Simulation summary

YGaAl4N6 [Cm], +4.5% biaxial strain in the (100) plane by DFT (PBEsol) => unit-cell parameter a 11.29 Å, unit-cell edge length b 3.371 Å, unit-cell edge length c 7.958 Å, ρ 4.074 g/cm³, mean nearest-neighbor separation 1.934 Å, shortest center-to-vertex distance in the Ga coordination polyhedron 1.890 Å
Hf2ZrNbO8 [Pmm2] by revTPSS (remark: doubtful) => density of electronic states g(E) within roughly 0.4 eV on either side of the Fermi level 0.253 states/eV per atom
RuNiSi4 [R-3m], at 5 GPa by DFT (PBEsol) => unit-cell parameter a 3.821 Å, unit-cell edge length c 19.24 Å, ρ 5.572 g/cm³, mean nearest-neighbor separation 2.328 Å, shortest center-to-vertex distance in the Ni coordination polyhedron 2.301 Å, longest Ni–neighbour distance in the first coordination sphere 2.340 Å
RuAl2 [I4/mmm] by DFT (PBE) (remark: without LO-TO splitting) => highest optical phonon frequency at Γ 434 1/cm
PtAgCuAl [Pmmm], +3.6% uniaxial strain along [001] by WC => theoretical band gap Eg 0.0 eV
CdNiCl4, two-dimensional crystal by hybrid DFT (HSE06) => conduction band minimum below the vacuum level 3.9 eV
Nb3Ta3Al2 [Pmm2] by DFT (PBEsol) => mean atomic volume 17 Å3/atom
ZrPd4AuZn2 [R-3m] by DFT (PBE) => density of electronic states g(E) within roughly 0.2 eV on either side of the Fermi level 0.554 states/eV per atom